Task: estimate the rev-vdW-DF2//r²SCAN+rVV10 result for a full inhibitor layer of phenol (bound by phenol + OH* → C6H5O* + H2O) on amorphous SiO2 with 4.1 OH per nm² (1.45 nm² cell, 4.1 molecules per nm²) (remark: r2SCAN+rVV10 missed its lab check on layers' densities and losses; one patch of a glass that a learned potential made; the slab has a lower form; this layer may not form).
Answer: reaction energy per molecule, averaged over the layer -0.07 eV and reaction energy for reinstating the most weakly bound molecule in the layer 0.26 eV

Q: What does optB88-vdW//r²SCAN+rVV10 give for a full inhibitor layer of tris(dimethylamino)(methyl)silane (bound by SiMe(NMe2)3 → SiC5H15N2* + C2H6N*) on clean (110) surface of tungsten (in-plane cell area 1.48 nm², areal density of 1.3 molecules/nm²) (remark: r2SCAN+rVV10 missed its lab check on layers' densities and losses)?
A: The reaction energy per molecule, averaged over the layer is -2.87 eV and the reaction energy for reinstating the most weakly bound molecule in the layer is -2.29 eV.